First-principles data

Compound; Symmetry; System; Method; Remark; Result
As2O3; R3m; -1% uniaxial strain along [1-100]; rev-vdW-DF2; doubtful: it relaxed to a cell whose proportions differ from the given one's by over 8%; "strain energy Es 0.706 meV atom⁻¹; uniaxial normal stress (compression negative) -1.123 GPa"
Mg6CuGa; Amm2; +0.75% shear strain between [100] and [010]; r2SCAN; doubtful: the k-mesh, or the interpolation on it, may be too coarse; DOS near EF (about ±0.2 eV) 0.265 states/eV per atom
ScPtPd2; P4/mmm; -; MN12-SX; -; theoretical VBM–CBM gap 0.00 eV
CaBi2TiO6; P-6m2, No. 187; -; SevenNet-l3i5 (machine-learned potential); -; ΔEf -1.93 eV per atom